transition-state theory on rev-vdW-DF2//r2SCAN+rVV10 predicts that the ligand transfer F* + AlCl(CH3)2 → Cl* + AlF(CH3)2, which hands Cl to a top Zr atom (originally bonded to 6 F) on β-ZrF4(100) (1.54 nm² cell) (remark: r2SCAN+rVV10 missed its lab check on barriers; a higher saddle may lie on the way; a lower path may exist; the products lie above the transition state) has a log10 of the kinetic constant in s⁻¹ for the adsorbed molecule passing over the barrier at 150 °C of 9.5, a log10 of the kinetic constant in s⁻¹ for the adsorbed molecule passing over the barrier at 250 °C of 10.1 and a log10 of the kinetic constant in s⁻¹ for the adsorbed molecule passing over the barrier at 350 °C of 10.5.
transition-state theory on HSE06-D3(BJ)//r2SCAN+rVV10 predicts that the reaction Si-H* + HfCp(NMe2)3 → Si-Hf(C5H5)(NMe2)2* + HNMe2 (ligand exchange on a hydrogen-ended surface) on Si(100)-(2×1):H, one H per surface dimer atom (1.18 nm² cell) (remark: not checked against measurements) has a log10[k(100 °C)/s⁻¹], starting from the adsorbed state of 5.5, a log10[k(200 °C)/s⁻¹], starting from the adsorbed state of 7.0, a log10[k(300 °C)/s⁻¹], starting from the adsorbed state of 7.9 and a log10[k(400 °C)/s⁻¹], starting from the adsorbed state of 8.6.
transition-state theory on HSE06-D3(BJ)//r2SCAN+rVV10 with a CCSD(T) cluster correction gives the reaction GeH4(g) → GeH3* + H* (dissociative adsorption) at two bonded surface atoms (bare Ge and bare Ge) on H-covered Si(110) surface, apart from the reacting sites (1.25 nm² cell) (remark: r2SCAN+rVV10 missed its lab check on barriers) a log10[k(800 °C)/s⁻¹], starting from the adsorbed state of 8.2.
transition-state theory on HSE06-D3(BJ)//r2SCAN+rVV10 with a CCSD(T) cluster correction gives the etch step (*O)2Si(CH3)2 + HF(g) + NH3(g) → (*O)2SiF(CH3) + CH4(g) + NH3(g) (HF replacing CH3, with NH3 as the proton's relay) on amorphous SiO2 with 4.1 Si-CH3 per nm² (at the Si that starts bonded to O at 1.64, O at 1.65, C at 1.84 and C at 1.85 Å, whose 1.84 Å bond breaks, 1.45 nm² cell) (remark: r2SCAN+rVV10 missed its lab check on barriers; a higher saddle may lie on the way; may include the release of crowding strain; one patch of a glass that a learned potential made; one site of one small amorphous model) a log base 10 of the per-second reaction rate constant of the adsorbed species at 25 °C of -15.7, a log base 10 of the per-second reaction rate constant of the adsorbed species at 250 °C of -4.3 and a log base 10 of the per-second reaction rate constant of the adsorbed species at 600 °C of 1.8.
transition-state theory on RPBE//r2SCAN+rVV10 predicts that the etch step (*Ge)(*GeH)2GeH + HF(g) + H2O(g) → (*Ge)(*GeH)GeHF + *GeH2 + H2O(g) (HF breaking the Ge-Ge chain bond, with H2O as the proton's relay) on (110) surface of germanium with every outermost atom terminated by a single hydrogen atom (1.36 nm² cell) (remark: r2SCAN+rVV10 missed its lab check on barriers; a lower path may exist) has a log base 10 of the per-second reaction rate constant of the adsorbed species at 25 °C of -27.9.
transition-state theory on rev-vdW-DF2//r2SCAN+rVV10 gives the reaction Be (adatom) + In (top layer) → Be (top layer) + In (adatom) (an adatom's exchange into the top layer) on clean (110) surface of InAs (1.57 nm² cell) (remark: not checked against measurements) a log10 of k in 1/s for the activated step at a temperature of 400 °C of 11.2, a log10 of k in 1/s for the activated step at a temperature of 550 °C of 11.5 and a log10 of k in 1/s for the activated step at a temperature of 700 °C of 11.7.
transition-state theory on ωB97M-V//r2SCAN+rVV10 gives the reaction Si2H6(g) + H* → SiH3* + SiH4(g) (exchange with a surface group; the molecule's Si atom gives one of its own H atoms to the leaving group, and takes the surface's) at a surface Si atom on H-terminated Si(001)-(2×1) with a subsurface C neighbour (one atom, just below the reaction site) (2.36 nm² cell) (remark: not checked against measurements) a log10[k(800 °C)/s⁻¹], starting from the adsorbed state of 3.4 and a log10[k(1000 °C)/s⁻¹], starting from the adsorbed state of 4.8.
transition-state theory on HSE06-D3(BJ)//r2SCAN+rVV10 predicts that the reaction NH3(g) + H* → NH2* + H2(g) (exchange with a surface group; the molecule's H atom bonds to the surface group's H atom, and the rest of the molecule stays on the surface) at a surface Al atom on AlN(0001) surface with hydrogen adatoms (H on three top atoms in four, 1.00 nm² cell) (remark: not checked against measurements) has a log10[k(1100 °C)/s⁻¹], starting from the adsorbed state of 8.0, a log10[k(1350 °C)/s⁻¹], starting from the adsorbed state of 8.8 and a log10[k(1600 °C)/s⁻¹], starting from the adsorbed state of 9.5.
transition-state theory on rev-vdW-DF2//r2SCAN+rVV10 gives the etch step *AlF2 + *F → AlF3(g) (the Al is an adatom, and takes F from the terrace) on RuAl(110) with a terrace F coverage of 4.0 nm⁻² (1.00 nm² cell) (remark: not checked against measurements; its electronic state is in doubt; r2SCAN+rVV10's magnetism here may be an artefact; the products lie above the transition state) a log10 of the rate constant of the barrier-crossing step at 25 °C, with k in s⁻¹ of 7.6, a log10 of the rate constant of the barrier-crossing step at 250 °C, with k in s⁻¹ of 9.9 and a log10 of the rate constant of the barrier-crossing step at 600 °C, with k in s⁻¹ of 11.2.
transition-state theory on r2SCAN+rVV10 gives the reaction Si2H6(g) → Si2H5* + H* (dissociative adsorption) at the two atoms of one dimer (bare Si and bare Si) on clean Si(001)-(2×1) with one subsurface Ga atom just below the reaction site (2.36 nm² cell) (remark: this method missed its lab check on barriers) a log10[k(800 °C)/s⁻¹], starting from the adsorbed state of 11.6 and a log10[k(1000 °C)/s⁻¹], starting from the adsorbed state of 11.7.
transition-state theory on HSE06-D3(BJ)//r2SCAN+rVV10 gives the reaction O-H* + O-Hf(NMe2)3* → (O)2Hf(NMe2)2* + HNMe2 (later ligand exchange; following O-H* + Hf(NMe2)4 → O-Hf(NMe2)3* + HNMe2; the grafted Hf is bonded to two O of the surface) on hydroxylated monoclinic ZrO₂(1̄11) with 4.5 bridging OH/nm² (1.33 nm² cell) (remark: r2SCAN+rVV10 missed its lab check on barriers; may be largely strain) a log10 of k in 1/s for the activated step at a temperature of 100 °C of -2.8, a log10 of k in 1/s for the activated step at a temperature of 200 °C of 0.6, a log10 of k in 1/s for the activated step at a temperature of 300 °C of 2.7 and a log10 of k in 1/s for the activated step at a temperature of 400 °C of 4.2.
transition-state theory on HSE06-D3(BJ)//r2SCAN+rVV10 with a CCSD(T) cluster correction gives the etch step (*N)2(*NH)SiF + HF(g) + NH3(g) → (*N)2SiF2···*NH2 + NH3(g) (HF adding across the Si-N back bond (to *NH), with NH3 as the proton's relay) on β-Si₃N₄(0001) at surface densities of 6.0 F nm⁻² and 6.0 NH nm⁻² (1.50 nm² cell) (remark: r2SCAN+rVV10 missed its lab check on barriers; the products lie above the transition state) a log base 10 of the per-second reaction rate constant of the adsorbed species at 25 °C of -10.5, a log base 10 of the per-second reaction rate constant of the adsorbed species at 250 °C of -1.3 and a log base 10 of the per-second reaction rate constant of the adsorbed species at 600 °C of 3.6.
transition-state theory on rev-vdW-DF2//r2SCAN+rVV10 gives the reaction O-H* + O-HfCl3* → (O)2HfCl2* + HCl (later ligand exchange; following O-H* + HfCl4 → O-HfCl3* + HCl; the grafted Hf is bonded to one O and two OH of the surface) on hydroxylated α-Al₂O₃(0001) surface (15.3 bridging OH nm⁻²) (1.37 nm² cell) (remark: r2SCAN+rVV10 missed its lab check on barriers; a lower path may exist; the products lie above the transition state) a log10 of k in 1/s for the activated step at a temperature of 100 °C of -8.6, a log10 of k in 1/s for the activated step at a temperature of 200 °C of -4.1, a log10 of k in 1/s for the activated step at a temperature of 300 °C of -1.2 and a log10 of k in 1/s for the activated step at a temperature of 400 °C of 0.9.
transition-state theory on r2SCAN+rVV10 gives the reaction SiH2Cl2(g) → SiH2Cl* + Cl* (dissociative adsorption) at the two atoms of one dimer (bare Si and bare Si) on otherwise H-covered Si(001)-2×1, with one Sn atom in the nearest like top site that isn't bonded to the site (2.36 nm² cell) (remark: this method missed its lab check on barriers) a log10[k(800 °C)/s⁻¹], starting from the adsorbed state of 11.6 and a log10[k(1000 °C)/s⁻¹], starting from the adsorbed state of 11.6.
transition-state theory on rev-vdW-DF2//r2SCAN+rVV10 gives the reaction Cl* + H* → HCl(g) (recombinative desorption) at neighbouring atoms of two dimers in one row (Si-Cl and Si-H) on otherwise uncovered Si₀.₂₅Ge₀.₇₅(001)-2×1, commensurate with the silicon lattice at −3.0% strain (2.36 nm² cell) (remark: r2SCAN+rVV10 missed its lab check on barriers; a state with two lone dangling bonds may have a lower, spin-polarized form; one random arrangement of the alloy; the products lie above the transition state; the saddle may be that of another motion) a log10 of k in 1/s for the activated step at a temperature of 300 °C of -3.9, a log10 of k in 1/s for the activated step at a temperature of 400 °C of -1.2 and a log10 of k in 1/s for the activated step at a temperature of 500 °C of 0.9.